First-principles data

formula, space group, system, functional, remark, initial-state Hf 4f binding-energy shift from the perfect crystal (one atom 3.2 Å from the defect's centre) [eV], "initial-state Hf 4f binding-energy shift from the perfect crystal (one atom 3.4 Å from the defect's centre, the 3rd highest in value of 3 sorts there) [eV]", "initial-state Hf 4f binding-energy shift from the perfect crystal (one atom 3.4 Å from the defect's centre, the 2nd highest in value of 3 sorts there) [eV]", "initial-state Hf 4f binding-energy shift from the perfect crystal (one atom 3.4 Å from the defect's centre, the highest in value of 3 sorts there) [eV]", "initial-state Hf 4f binding-energy shift from the perfect crystal (one atom 3.6 Å from the defect's centre, the lower in value of 2 sorts there) [eV]", "initial-state Hf 4f binding-energy shift from the perfect crystal (one atom 3.6 Å from the defect's centre, the higher in value of 2 sorts there) [eV]"
monoclinic HfO2, P21/c, "Ag on Hf's site, charge +1", DFT (r2SCAN), "such values missed their lab check, which had only other elements", 0.25, 0.16, 0.23, 0.30, -0.02, 0.08